According to HSE06, S_As near the Al2O3/As-terminated In0.5Ga0.5As(001) interface (4.0 Å into the In0.5Ga0.5As from interface 1, the upper As-terminated (001) face of In0.5Ga0.5As against Al2O3) (remark: one site in one model; one charge is only metastable; this method missed its lab check) has an ε(+1/0) − E_VBM, In0.5Ga0.5As of 0.95 eV, an ε(+1/-1) − E_VBM, In0.5Ga0.5As of 0.94 eV and an ε(0/-1) − E_VBM, In0.5Ga0.5As of 0.93 eV.